DFT results

crystal & case & functional & remark & gallium-69 contact hyperfine constant [MHz] & b(⁶⁹Ga) (axial hf term, A∥ = a + 2b) [MHz] \\
\hline
gallium nitride & vacancy–H defect pair (V$_{Ga}$–H$_{i}$), charge 0, spin 1, about Cs symmetry, nucleus: Ga with 4 N at 1.89 to 1.98 Å, 4.7 Å from the atom with the most spin & HSE06 & the isotropic part lacks core polarization & -8.97 & 0.82 \\